Q: What does TASK give for a Si dangling bond (backed by two Si and one Ge) with N in place of the Si near the interface of HfO2/SiO2 on Si0.5Ge0.5(001) strained to Si (0.6 Å from interface 1 into the Si$_{0.5}$Ge$_{0.5}$, whose upper (001) face abuts SiO$_2$) (remark: one site in one model; the same calculation in HSE06 missed its lab check)?
A: The 0/-1 trap level above the Si$_{0.5}$Ge$_{0.5}$ valence band edge is 0.52 eV and the -1/-2 trap level above the Si$_{0.5}$Ge$_{0.5}$ valence band edge is 0.60 eV.

Q: What does HISS give for a Si vacancy near the interface of SiO2 on relaxed Si0.5Ge0.5(001) (4.9 Å into the Si0.5Ge0.5 from interface 2, at a site bonded to 2 Ge + 2 Si) (remark: one site in one model; the defect moves or rebonds away from this site; its rebonding leaves an atom further out short of a bond; the same calculation in HSE06 missed its lab check)?
A: The 0/-2 trap level above the Si$_{0.5}$Ge$_{0.5}$ valence band edge is 0.34 eV.